First-principles data

When SrThBr$_6$ (Pmma) is calculated with r2SCAN+rVV10, the elastic constant (C44) is 9.1 GPa, the elastic constant (C55) is 6.4 GPa and the elastic constant (C66) is 23.8 GPa.

When K$_2$InCl$_5$·H$_2$O (Pnma) is calculated with r2SCAN, the hole mass (along b) is 4.6 m_e and the hole mass (along c) is 43 m_e.

When Y$_2$Ni$_5$Pt$_5$ (Pmmm) is calculated with r2SCAN, the states at Fermi level with spin-orbit coupling is 0.69 per eV per atom and the cohesive energy with spin-orbit coupling is 5.32 eV/atom.

We ran r2SCAN on RaAgF$_6$ (R-3m) and found that its magnetisation is 0.093 T and its spin polarisation at Fermi level is 100 %.

When C$_9$H$_{20}$Br$_4$ClN (I-4) is calculated with r2SCAN+rVV10, the electron density of states mass is 1.0 m_e, the effective density of conduction states at 300 K is 2.6e+19 per cm³, the distance to the next conduction band is 2.19 eV, the hole mass is 3.1 m_e, the hole density of states mass is 8.4 m_e and the effective density of valence states at 300 K is 6.1e+20 per cm³.

We ran r2SCAN on the 99Ru Mössbauer spectrum of Cr2RuIr9 (P4/mmm) and found that its isomer shift against Ru metal (Ru) is -0.17 mm/s, its quadrupole coupling (Ru) is -0.03 mm/s, its field gradient Vzz (Ru) is -0.39 ×10²¹ V/m² and its field gradient's asymmetry (Ru) is 0.00.

We ran r2SCAN shifted to the HSE06 gap on Li$_4$YTaO$_6$ (C2) and found that its refractive index at 589 nm (perpendicular to the ab plane) is 1.86, its refractive index at 589 nm (along a) is 1.92 and its refractive index at 589 nm (along b) is 1.93.

We ran r2SCAN+rVV10 on Mg$_8$PbBi$_6$ (R-3) and found that its mean Bader basin volume (Mg) is 8.4 Å³, its mean Bader basin volume (Pb) is 28.8 Å³ and its mean Bader basin volume (Bi) is 55.4 Å³.

When PdPtSb$_4$ (P2$_1$/c) is calculated with r2SCAN, the plasma frequency is 2.14 eV, the rms Fermi velocity is 4.42 ×10⁵ m/s, the resistivity times mean free path is 50.4 ×10⁻¹⁶ Ω m², the lowest plasma frequency is 2.05 eV, the highest plasma frequency is 2.19 eV and the resistivity times mean free path along best axis is 48.5 ×10⁻¹⁶ Ω m².

We ran r2SCAN on PdPtCu$_4$ (Cmcm) and found that its plasma frequency is 5.33 eV, its rms Fermi velocity is 6.66 ×10⁵ m/s, its resistivity times mean free path is 12.6 ×10⁻¹⁶ Ω m², its lowest plasma frequency is 5.00 eV, its highest plasma frequency is 5.78 eV and its resistivity times mean free path along best axis is 10.8 ×10⁻¹⁶ Ω m².

When alpha-VO(HPO$_4$)·2H$_2$O is calculated with r2SCAN+U+rVV10, the electron mass within layers is 2.6 m_e, the electron density of states mass is 8.9 m_e, the effective density of conduction states at 300 K is 6.7e+20 per cm³, the distance to the next conduction band of its spin is 0.16 eV, the hole mass is 44 m_e and the hole mass within layers is 30 m_e.

We ran r2SCAN on FePd$_4$Au$_5$ (C2/m) and found that its resistivity times mean free path along worst axis is 16.7 ×10⁻¹⁶ Ω m² and its spin polarisation of current is 43 %.

When K$_4$HfS$_4$ (P-1) is calculated with r2SCAN+rVV10, the electrons per atom (filled shells, K 3p) is 6.0, the band centre from the valence band top (filled shells, K 3p) is -12.71 eV, the electrons per atom (filled shells, Hf 5d) is 2.7, the electrons per atom (filled shells, S 3p) is 5.0 and the band centre from the valence band top (filled shells, S 3p) is -0.96 eV.

When AgHgAlF$_6$ (P-31c) is calculated with r2SCAN shifted to the HSE06 gap, the refractive index at 589 nm (across c) is 1.61 and the refractive index at 589 nm (along c) is 1.56.

When ordered RbI$_{0.375}$Br$_{0.125}$Cl$_{0.5}$ (R-3m) is calculated with r2SCAN+rVV10, the distance to the next valence band is 0.00 eV.

When Ti$_6$RuZn$_5$ (Cmmm) is calculated with r2SCAN, the computed band gap is 0.00 eV.